Simulation summary

| Compound | Case | Functional | Remark | Areal net Bader charge density of the lower NiSi slab [e/nm²] | net areal charge of the Ta from Bader (QTAIM) partitioning [e/nm²] | Upper tungsten net Bader charge per unit area [e/nm²] |
|---|---|---|---|---|---|---|
| MnP-type NiSi(010) / 4 atomic planes of bcc Ta(110) / bcc W(110) junction | listed from the bottom up, matched at 3:11:12 surface cells, strained by up to 0.9%, each crystal's close-packed rows turned from the last one's by 7° then 29° | r²SCAN | an idealized interface; a lower structure may exist | -5.1 | 7.7 | -2.6 |